DFT-PBEsol gives InSnBi in P3m1 a minimum optical phonon frequency ω_min at the Γ point (imaginary modes negative) of 16.25 1/cm. DFT (r2SCAN) predicts that the (11-20) surface of NbCrGaC in P63mc (4.5 Å film) has a density of states N(E) averaged over approximately E_F ± 0.2 eV of 0.598 states/eV per atom. hybrid DFT (HSE06) predicts that a thin film exposing the (110) face of GdHg (≈13 Å thick, Gd → Lu substitution at the outermost Gd sites) has a density of states N(E) averaged over approximately E_F ± 0.2 eV of 0.659 states/eV per atom, a spin polarization near E_F of 11.18 % and a largest single-site spin moment (m_max) of 7.424 μ_B. hybrid DFT (HSE06) gives neutral Sc(Ga) in Sc2Rh4ZnGa in P4/mmm (cell size N_atoms = 32) a density of states N(E) averaged over approximately E_F ± 0.4 eV of 0.243 states/eV per atom.